MoCl₅* + SiH₃* → MoCl₄* + SiH₃Cl* on Mo₃Si(110) (Si termination) by rev-vdW-DF2 (remark: this method puts whole depositions too far uphill) => reaction energy for separately adsorbed reactants and products -0.51 eV